Calculated properties

compound & system & method & remark & result \\
\hline
In$_{2}$O$_{3}$ (Ia-3) doped with manganese to 9.5×10²⁰ cm⁻³ (3.12% of the indium sites) & uncharged dopants in a regular array, each next to 6 oxygen atoms, r2SCAN lattice as before doping, point symmetry 2 at the dopant, SOC ignored & HSE06 on r2SCAN geometries & not checked against measurements; another form is close in energy, and other methods may prefer it & ΔE$_{V}$ on doping (host-core aligned) 0.026 eV; valence-band-edge spectral weight after doping 94 %; Mn character at the top of the valence band 1.5 %; spin splitting at the top of the valence band (E$_{minority}$ − E$_{majority}$) 0.005 eV; change in CBM energy due to doping, with the host atom cores as reference 0.074 eV; retained spectral weight at the conduction band minimum (CBM) 99 % \\
bulk AlN (P63mc) in which carbon occupies 6.25% of the aluminum positions (impurity density 3.0×10²¹ cm⁻³) & q = 0 dopants in a periodic supercell, undoped-host r2SCAN lattice parameters, site symmetry C$_{s}$, scalar-relativistic & TASK on r2SCAN geometries & not checked against measurements & ΔE$_{V}$ on doping (host-core aligned) -0.042 eV; valence-band-edge spectral weight after doping 66 %; C character at the top of the valence band 1.1 %; spin splitting at the top of the valence band (E$_{minority}$ − E$_{majority}$) 0.037 eV; change in CBM energy due to doping, with the host atom cores as reference -0.366 eV; retained spectral weight at the conduction band minimum (CBM) 53 % \\
InGaZnO4 (R3m) with Sb on 6.25% of the Ga sites (7.7×10²⁰ cm⁻³) & crystal with Ga and Zn in separate layers, periodic array of neutral dopants, at the undoped r2SCAN lattice, site symmetry 3m, no spin-orbit coupling & r2SCAN & not checked against measurements; another form is close in energy, and other methods may prefer it & ΔE$_{V}$ on doping (host-core aligned) 0.000 eV; valence-band-edge spectral weight after doping 98 %; Sb character at the top of the valence band 0.1 % \\
α-Ga2O3 (R-3c) with Ta on 1.56% of the Ga sites (6.5×10²⁰ cm⁻³) & periodic array of neutral dopants, at the undoped r2SCAN lattice, site symmetry 1, no spin-orbit coupling & LAK on r2SCAN geometries & not checked against measurements; another form is close in energy, and other methods may prefer it & ΔE$_{V}$ on doping (host-core aligned) -0.029 eV; valence-band-edge spectral weight after doping 97 %; Ta character at the top of the valence band 0.0 %; spin splitting at the top of the valence band (E$_{minority}$ − E$_{majority}$) 0.002 eV; change in CBM energy due to doping, with the host atom cores as reference 0.015 eV; retained spectral weight at the conduction band minimum (CBM) 96 % \\
GaAs (space group F-43m) doped with Ca to 1.4×10²¹ cm⁻³ (6.25% substitution of Ga) & neutral dopants arranged periodically, fixed undoped r2SCAN cell, without spin-orbit interaction & TASK on r2SCAN geometries & not checked against measurements & ΔE$_{V}$ on doping (host-core aligned) 0.095 eV; valence-band-edge spectral weight after doping 88 %; Ca character at the top of the valence band 4.0 %; change in CBM energy due to doping, with the host atom cores as reference 0.142 eV; retained spectral weight at the conduction band minimum (CBM) 83 %; fraction of the conduction band edge state on calcium 0.0 % \\
In$_{2}$O$_{3}$ (Ia-3) doped with selenium to 9.5×10²⁰ cm⁻³ (2.08% of the oxygen sites) & neutral dopants arranged periodically, fixed undoped r2SCAN cell, without spin-orbit interaction & TASK on r2SCAN geometries & not checked against measurements & ΔE$_{V}$ on doping (host-core aligned) -0.021 eV; valence-band-edge spectral weight after doping 91 %; Se character at the top of the valence band 0.7 %; change in CBM energy due to doping, with the host atom cores as reference 0.068 eV; retained spectral weight at the conduction band minimum (CBM) 97 %; fraction of the conduction band edge state on selenium 1.3 % \\
chlorine-doped 2H-WS$_{2}$ (P63/mmc) at a doping level of 3.7×10²⁰ atoms/cm³ (1% S-site substitution) & bulk layered, fixed cell of the undoped crystal (r2SCAN+rVV10), periodic neutral dopants, mirror-only m site, SOC excluded & TASK on r2SCAN+rVV10 geometries & not checked against measurements; another form is close in energy, and other methods may prefer it & ΔE$_{V}$ on doping (host-core aligned) -0.008 eV; valence-band-edge spectral weight after doping 99 %; Cl character at the top of the valence band 0.1 %; spin splitting at the top of the valence band (E$_{minority}$ − E$_{majority}$) 0.012 eV; change in CBM energy due to doping, with the host atom cores as reference -0.037 eV; retained spectral weight at the conduction band minimum (CBM) 75 % \\
Ga-site-doped GaAs (F-43m) with 6.9×10²⁰ Zr atoms per cm³ (3.12% of that sublattice) & neutral dopants arranged periodically, fixed undoped r2SCAN cell, without spin-orbit interaction & LAK on r2SCAN geometries & not checked against measurements & ΔE$_{V}$ on doping (host-core aligned) -0.102 eV; valence-band-edge spectral weight after doping 95 %; Zr character at the top of the valence band 2.8 %; spin splitting at the top of the valence band (E$_{minority}$ − E$_{majority}$) 0.008 eV; change in CBM energy due to doping, with the host atom cores as reference 0.026 eV; retained spectral weight at the conduction band minimum (CBM) 88 % \\
AlP (F-43m) with Te on 1.56% of the P sites (3.8×10²⁰ cm⁻³) & periodic array of neutral dopants, at the undoped r2SCAN lattice, no spin-orbit coupling & r2SCAN & not checked against measurements & ΔE$_{V}$ on doping (host-core aligned) -0.019 eV; valence-band-edge spectral weight after doping 99 %; Te character at the top of the valence band 1.4 %; change in CBM energy due to doping, with the host atom cores as reference -0.034 eV; retained spectral weight at the conduction band minimum (CBM) 99 %; fraction of the conduction band edge state on tellurium 1.4 % \\
bulk ZnO (P63mc) in which bismuth occupies 2.78% of the zinc positions (impurity density 1.2×10²¹ cm⁻³) & neutral dopants arranged periodically, fixed undoped r2SCAN cell, without spin-orbit interaction & TASK on r2SCAN geometries & not checked against measurements & ΔE$_{V}$ on doping (host-core aligned) 0.008 eV; valence-band-edge spectral weight after doping 90 %; Bi character at the top of the valence band 0.0 %; change in CBM energy due to doping, with the host atom cores as reference 0.245 eV; retained spectral weight at the conduction band minimum (CBM) 81 %; fraction of the conduction band edge state on bismuth 4.4 % \\
In-site-doped InSb (F-43m) with 4.5×10²⁰ Y atoms per cm³ (3.12% of that sublattice) & ordered neutral dopants, r2SCAN+rVV10 lattice parameters of the pristine host, spin-orbit coupling neglected & LAK on r2SCAN geometries & not checked against measurements & ΔE$_{V}$ on doping (host-core aligned) -0.067 eV; valence-band-edge spectral weight after doping 96 %; Y character at the top of the valence band 2.4 %; change in CBM energy due to doping, with the host atom cores as reference 0.072 eV; retained spectral weight at the conduction band minimum (CBM) 91 %; fraction of the conduction band edge state on yttrium 0.2 % \\
MgZnO$_{2}$:In (space group Pmc2₁) with In substituting 6.25% of Mg, [In_Mg] = 1.3×10²¹ cm⁻³ & ordered alloy phase, periodic dopants in the neutral charge state, undoped r2SCAN lattice vectors, spin-orbit effects omitted & r2SCAN & not checked against measurements & ΔE$_{V}$ on doping (host-core aligned) -0.037 eV; valence-band-edge spectral weight after doping 97 %; In character at the top of the valence band 0.2 %; change in CBM energy due to doping, with the host atom cores as reference -0.296 eV; retained spectral weight at the conduction band minimum (CBM) 94 %; fraction of the conduction band edge state on indium 12 % \\